Computed values

H diffusion along the (11-23)[1-100] symmetric tilt grain boundary in hcp Ru / DFT-r2SCAN (remark: this method missed its lab check) / [1$\bar{1}$00] diffusion activation energy, migration plus any defect formation 0.30 eV / [11$\bar{2}$$\bar{2}$] diffusion activation energy, migration plus any defect formation 0.52 eV / activation energy in the easiest direction minus the bulk value -0.22 eV / lowest grain-boundary diffusion activation energy relative to bulk, including the segregation energy -0.42 eV
Al diffusion along the coincidence interface of Cu(111) with two sheets of 2H-MoS2, matched at 19:12 surface cells, rotated by 6.6°, MoS2 strained by -0.2% and -0.2% / r2SCAN+rVV10 (remark: the same calculation in r2SCAN missed its lab check; an idealized interface) / [$\bar{1}$01] diffusion activation energy, migration plus any defect formation 1.65 eV / [1$\bar{2}$1] diffusion activation energy, migration plus any defect formation 1.65 eV / activation energy in the easiest direction minus the bulk value -0.36 eV / lowest grain-boundary diffusion activation energy relative to bulk, including the segregation energy -0.30 eV
rhenium interfacial diffusion at the coincidence-lattice interface of Mo(110) against Si$_{3}$N$_{4}$(0001) in its β phase, 15:2 lattice match, 19.5° rotation, strains of 3.6% and 1.5% in Si$_{3}$N$_{4}$ / DFT-PBEsol (remark: the same calculation in r2SCAN missed its lab check; an idealized interface) / [$\bar{1}$11] diffusion activation energy, migration plus any defect formation 4.09 eV / [1$\bar{1}$2] diffusion activation energy, migration plus any defect formation 4.09 eV / activation energy in the easiest direction minus the bulk value -0.22 eV / lowest grain-boundary diffusion activation energy relative to bulk, including the segregation energy -0.67 eV
nickel interfacial diffusion at the coincidence-lattice interface of Rh(111) against Si$_{3}$N$_{4}$(0001) in its β phase, 25:3 lattice match, 30° rotation, strains of 2% and 2% in Si$_{3}$N$_{4}$ / RPBE (remark: the same calculation in r2SCAN missed its lab check; an idealized interface) / [$\bar{1}$01] diffusion activation energy, migration plus any defect formation 2.51 eV / [1$\bar{2}$1] diffusion activation energy, migration plus any defect formation 2.51 eV / activation energy in the easiest direction minus the bulk value -0.69 eV / lowest grain-boundary diffusion activation energy relative to bulk, including the segregation energy -0.99 eV
Bi diffusion along the Σ11 (113)[1-10] symmetric tilt grain boundary in fcc Cu / RPBE (remark: the same calculation in r2SCAN missed its lab check) / [1$\bar{1}$0] diffusion activation energy, migration plus any defect formation 1.09 eV / [33$\bar{2}$] diffusion activation energy, migration plus any defect formation 1.25 eV / activation energy in the easiest direction minus the bulk value -0.17 eV / lowest grain-boundary diffusion activation energy relative to bulk, including the segregation energy -0.67 eV
bromine diffusion in the Rh lattice / DFT-PBEsol (remark: the same calculation in r2SCAN missed its lab check) / activation energy of diffusion, E$_{a}$, with any defect formation energy included 3.32 eV
O diffusion along the coincidence interface of Cu(111) with O-terminated α-quartz SiO2(0001), 4:1 lattice match, 0° rotation, strains of 2.8% and 2.8% in SiO$_{2}$ / DFT-r2SCAN (remark: this method missed its lab check; an idealized interface; may depend on the cell's width) / [1$\bar{2}$1] diffusion activation energy, migration plus any defect formation 1.09 eV / activation energy in the easiest direction minus the bulk value 0.44 eV / lowest grain-boundary diffusion activation energy relative to bulk, including the segregation energy -0.75 eV
O diffusion along the Σ5 (310)[001] symmetric tilt grain boundary in bcc W / RPBE (remark: the same calculation in r2SCAN missed its lab check) / [001] diffusion activation energy, migration plus any defect formation 0.79 eV / [1$\bar{3}$0] diffusion activation energy, migration plus any defect formation 1.31 eV / activation energy in the easiest direction minus the bulk value 0.59 eV / lowest grain-boundary diffusion activation energy relative to bulk, including the segregation energy -1.93 eV
H diffusion along the Σ17 (530)[001] symmetric tilt grain boundary in bcc Mo / DFT-r2SCAN (remark: this method missed its lab check) / [001] diffusion activation energy, migration plus any defect formation 0.30 eV / [3$\bar{5}$0] diffusion activation energy, migration plus any defect formation 0.72 eV / activation energy in the easiest direction minus the bulk value 0.13 eV / lowest grain-boundary diffusion activation energy relative to bulk, including the segregation energy -0.66 eV